Computed values

| Crystal | Case | Functional | Remark | Result |
|---|---|---|---|---|
| amorphous In-Ga-Zn oxide (In:Ga:Zn = 2:1:3) | O atom (bonded to 2 In, 1 Ga and 1 Zn at 1.92 to 2.33 Å), defect-free, quenched sample 7 | r2SCAN with semicore states | such values missed their lab check; a learned potential made the glass | NQCC C_Q for ¹⁷O 3.16 MHz |
| V_Ga + H near the Al$_{2}$O$_{3}$/GaN(0001) interface | interface 1 (Al$_{2}$O$_{3}$ on Ga-polar GaN(0001)), 0.8 Å into the GaN | DFT-HSE06 | one site in one model; includes a wider rearrangement of the stack; not checked against measurements | E_b (positive = bound) vs. H_i at 5.1 Å depth in GaN, E_F = E_CBM of GaN 3.30 eV |